Computed values

Zr6ZnN (P-1); r2SCAN (remark: metallic, and in good metals electrons carry most of the heat); bulk over shear modulus: 2.18; longitudinal sound speed: 5.13 km/s; transverse sound speed: 2.74 km/s; mean sound speed: 3.06 km/s; Debye temperature: 337 K; minimum lattice thermal conductivity: 0.81 W/(m K)
InSnF7 (P21/c); r2SCAN; bulk over shear modulus: 1.55; longitudinal sound speed: 4.65 km/s; transverse sound speed: 2.74 km/s; mean sound speed: 3.03 km/s; Debye temperature: 381 K; minimum lattice thermal conductivity: 1.0 W/(m K)
FeMoO4Cl (P4/nmm); r2SCAN+U; bulk over shear modulus: 2.17; longitudinal sound speed: 4.07 km/s; transverse sound speed: 2.17 km/s; mean sound speed: 2.43 km/s; Debye temperature: 281 K; minimum lattice thermal conductivity: 0.71 W/(m K)
Ca4PtO6 (R-3c); r2SCAN; bulk over shear modulus: 2.14; longitudinal sound speed: 6.04 km/s; transverse sound speed: 3.24 km/s; mean sound speed: 3.62 km/s; Debye temperature: 461 K; minimum lattice thermal conductivity: 1.3 W/(m K)
SrMg2Ga (Cmcm); r2SCAN (remark: metallic, and in good metals electrons carry most of the heat); bulk over shear modulus: 1.37; longitudinal sound speed: 4.57 km/s; transverse sound speed: 2.78 km/s; mean sound speed: 3.07 km/s; Debye temperature: 307 K; minimum lattice thermal conductivity: 0.63 W/(m K)
SrCa(CO3)2 (C2/c); r2SCAN; bulk over shear modulus: 2.52; longitudinal sound speed: 5.81 km/s; transverse sound speed: 2.96 km/s; mean sound speed: 3.32 km/s; Debye temperature: 425 K; minimum lattice thermal conductivity: 1.2 W/(m K)
YSc2Te (Cmcm); r2SCAN+rVV10 (remark: metallic, and in good metals electrons carry most of the heat); bulk over shear modulus: 1.61; longitudinal sound speed: 4.98 km/s; transverse sound speed: 2.90 km/s; mean sound speed: 3.22 km/s; Debye temperature: 326 K; minimum lattice thermal conductivity: 0.70 W/(m K)
C10H16BrN3 (Cc); r2SCAN+rVV10; bulk over shear modulus: 3.19; longitudinal sound speed: 3.30 km/s; transverse sound speed: 1.55 km/s; mean sound speed: 1.75 km/s; Debye temperature: 244 K; minimum lattice thermal conductivity: 0.79 W/(m K)